{"compound": "cubic SnMg6O8", "space_group": "Fm-3m, cubic", "method": "r2SCAN meta-GGA", "lattice parameter a [Å]": 8.537, "mass density [g/cm³]": 4.191, "average nearest-neighbour interatomic distance [Å]": 2.091}
{"compound": "Cs3RbAu2P2", "space_group": "Pm", "method": "OFR2", "volume [Å³ per atom]": 33}
{"compound": "CsMgBeCl5", "space_group": "P1", "method": "HSE06 hybrid DFT", "average electron effective mass [m_e]": 0.45}
{"compound": "hexagonal IrLi", "space_group": "P-6m2, hexagonal", "method": "SevenNet-l3i5 (machine-learned potential)", "formation enthalpy [eV atom⁻¹]": -0.3}